r2SCAN+rVV10 with HSE06 band edges predicts that the ML MoTe₂/Ti₂CCl₂ interface (remark: this method failed a lab check: a barrier's change between two contacts, against spectra) has an electron injection barrier of 0.845 eV and a hole injection barrier of 0.531 eV. r2SCAN+rVV10 with HSE06 band edges gives Au (111) (Fm3̄m)/WSe₂ (0001) (P6₃/mmc) (remark: this method failed a lab check: a barrier's change between two metals on one substrate) an electron injection barrier of 0.757 eV and a hole injection barrier of 0.659 eV. r2SCAN+rVV10 with HSE06 band edges gives LaSb (100) (Fm3̄m)/Y₂SiO₅ (101̄) (C2/c) (remark: this method failed a lab check: a barrier's change between two metals on one substrate) an electron injection barrier of 1.76 eV and a hole injection barrier of 4.80 eV. r2SCAN+rVV10 with HSE06 band edges predicts that ZrSi (010) (Cmcm)/CaCd₂P₂ (0001) (P3̄m1) (remark: this method failed a lab check: a barrier's change between two metals on one substrate) has an electron injection barrier of 0.997 eV and a hole injection barrier of 0.622 eV. r2SCAN+rVV10 with HSE06 band edges gives monolayer Sb2Te3 on NiTe2 (remark: this method failed a lab check: a barrier's change between two contacts, against spectra) an electron injection barrier of 0.0687 eV and a hole injection barrier of 0.665 eV. r2SCAN+rVV10 with HSE06 band edges predicts that Co₂B (101) (I4/mcm)/GaP (110) (F4̄3m) (remark: this method failed a lab check: a barrier's change between two metals on one substrate) has an electron injection barrier of 1.23 eV and a hole injection barrier of 0.978 eV. r2SCAN+rVV10 with HSE06 band edges gives V (111) (Im3̄m)/SrMg₂N₂ (0001) (P3̄m1) (remark: this method failed a lab check: a barrier's change between two metals on one substrate) an electron injection barrier of 0.857 eV and a hole injection barrier of 2.09 eV. r2SCAN with HSE06 band edges predicts that the Bi/InAlP₂ (001) interface (remark: this method failed a lab check: a barrier's change between two contacts on one III–V crystal; this method failed a lab check: a barrier's change between two nitrides or other such compounds on Si or Ge) has an electron injection barrier of 1.16 eV and a hole injection barrier of 1.07 eV. r2SCAN+rVV10 with HSE06 band edges gives the LaOBr (001)/Ir (111) interface an electron injection barrier of 2.29 eV. r2SCAN+rVV10 with HSE06 band edges predicts that I41/amd Mo2N(001) on F-43m CdSe(100) (remark: this method failed a lab check: a barrier's change between two metals on one substrate) has an electron injection barrier of 0.277 eV and a hole injection barrier of 1.11 eV. r2SCAN+rVV10 with HSE06 band edges predicts that Hf₃AlN (001) (Cmcm)/ZnSe (110) (F4̄3m) (remark: this method failed a lab check: a barrier's change between two metals on one substrate) has an electron injection barrier of 0.532 eV and a hole injection barrier of 1.81 eV. r2SCAN+rVV10 with HSE06 band edges predicts that Fm-3m YH2(111) on F-43m GaN(110), fit 2 (remark: this method failed a lab check: a barrier's change between two metals on one substrate) has an electron injection barrier of 0.699 eV and a hole injection barrier of 2.30 eV. r2SCAN+rVV10 with HSE06 band edges predicts that Pb (110) (Fm3̄m)/AlNbO₄ (001) (C2/m) (remark: this method failed a lab check: a barrier's change between two metals on one substrate) has an electron injection barrier of 0.389 eV and a hole injection barrier of 4.73 eV. r2SCAN with HSE06 band edges predicts that the Tb/AlGaAs₂ (110) interface (remark: this method failed a lab check: a barrier's change between two contacts on one III–V crystal; this method failed a lab check: a barrier's change between two nitrides or other such compounds on Si or Ge; 4f levels left out) has an electron injection barrier of 0.660 eV and a hole injection barrier of 1.08 eV. r2SCAN+rVV10 with HSE06 band edges gives YB₄ (001) (P4/mbm)/AgScO₂ (011̄2) (R3̄m) (remark: this method failed a lab check: a barrier's change between two metals on one substrate) an electron injection barrier of 1.22 eV and a hole injection barrier of 2.30 eV. r2SCAN+rVV10 with HSE06 band edges gives the ML GaTe/HfN (100) interface (remark: this method failed a lab check: a barrier's change between two contacts, against spectra) an electron injection barrier of 0.387 eV and a hole injection barrier of 1.74 eV. r2SCAN+rVV10 with HSE06 band edges gives Al (100) (Fm3̄m)/ScPtSb (100) (F4̄3m) (remark: this method failed a lab check: a barrier's change between two metals on one substrate) an electron injection barrier of 0.870 eV and a hole injection barrier of -0.0931 eV. r2SCAN+rVV10 with HSE06 band edges predicts that YZn (110) (Pm3̄m)/InSe (0001) (R3m) (remark: this method failed a lab check: a barrier's change between two metals on one substrate) has an electron injection barrier of 0.818 eV and a hole injection barrier of 0.306 eV. r2SCAN+rVV10 with HSE06 band edges gives LaTe (100) (Fm3̄m)/CdS (110) (F4̄3m) (remark: this method failed a lab check: a barrier's change between two metals on one substrate) an electron injection barrier of -0.119 eV and a hole injection barrier of 2.23 eV. r2SCAN+rVV10 with HSE06 band edges predicts that Al (100) (Fm3̄m)/Mg₂NF (001) (I4₁/amd) (remark: this method failed a lab check: a barrier's change between two metals on one substrate) has an electron injection barrier of 1.46 eV and a hole injection barrier of 2.21 eV. r2SCAN+rVV10 with HSE06 band edges predicts that Ti₅Te₄ (100) (I4/m)/RuTe₂ (110) (Pa3̄) (remark: this method failed a lab check: a barrier's change between two metals on one substrate) has an electron injection barrier of -0.264 eV and a hole injection barrier of 0.965 eV. r2SCAN with HSE06 band edges predicts that the La/Si (110) interface has an electron injection barrier of 0.418 eV and a hole injection barrier of 0.701 eV. In the lab, La on Si shows a Schottky barrier for electrons of 0.4 eV (n-type) and a Schottky barrier for holes of 0.7 eV (p-type). r2SCAN+rVV10 with HSE06 band edges predicts that the MgF₂ (110)/Ag (001) interface has an electron injection barrier of 2.63 eV. r2SCAN+rVV10 with HSE06 band edges predicts that TiSi₂ (001) (Fddd)/La₂O₂Se (0001) (P3̄m1) (remark: this method failed a lab check: a barrier's change between two metals on one substrate) has an electron injection barrier of 0.705 eV and a hole injection barrier of 2.56 eV.